| compound | system | theory | ¹¹B→¹⁰B isotope shift of the harmonic frequency for the defect's B atom [cm-1] | harmonic wavenumber shift Δν for ¹⁵N-for-¹⁴N substitution at one nitrogen atom 1.69 Å from the defect's beryllium [cm-1] |
|---|---|---|---|---|
| gallium mononitride | B-for-Ga substitution paired with a Be-for-Ga substitution (B_Ga–Be_Ga), charge 0, Cs symmetry, local vibrational mode: the highest of 11, shared by the defect's Be and B | r2SCAN | 17.5 | -2.7 |